Crystal; System; Method; Remark; log10 of the uptake selectivity for Ru(0001) over SiOCH (ratio of rates) at 150 °C; log10 of the uptake selectivity for Ru(0001) over SiOCH (ratio of rates) at 250 °C; log10 of the uptake selectivity for Ru(0001) over SiOCH (ratio of rates) at 350 °C
bare Ru(0001) surface versus a methylated amorphous SiO2 surface used to model SiOCH, with 2.8 Si-CH3 and 1.4 OH per nm²; "initial uptake of bis(cyclopentadienyl)ruthenium after the inhibitor 3-hexyne (100 Pa; a full layer wherever it stays), under 10 Pa of precursor"; transition-state theory on optB88-vdW//r2SCAN+rVV10 (no better than guessing on published processes); "r2SCAN+rVV10 missed its lab check on sticking probabilities; first steps on ideal surfaces, not a film's selectivity; one patch of a glass that a learned potential made; the slab may have a lower form; this approach missed its lab check on selectivity; uptake on Ru(0001) is rough; uptake on SiOCH may be too low"; -11.5; -10.3; -9.2